First-principles data

Task: estimate the rVV10 result for a sheet of MnSnSe4 (P2/m) (2 layers).
Answer: cleavage energy 0.42 J/m²